Simulation summary

HSE06 predicts that the Sc-Mn pair (ScGa–MnGa) in wurtzite GaN (P63mc) (charge +2, spin 1, about Cs symmetry) has a net spin on all the Ga atoms of 0.09 electrons, a net spin on all the Mn atoms of 2.19 electrons, a net spin on all the N atoms of -0.30 electrons and a net spin on all the Sc atoms of 0.01 electrons.

DD-PBE0 on HSE06 geometries predicts that W on Ga's site in beta-Ga2O3 (C2/m) (charge 0, spin 3/2, on the Ga site with 6 O at a mean 2.00 Å, about Cs symmetry) has a net spin on all the Ga atoms of 0.09 electrons, a net spin on all the O atoms of 0.61 electrons and a net spin on all the W atoms of 2.30 electrons.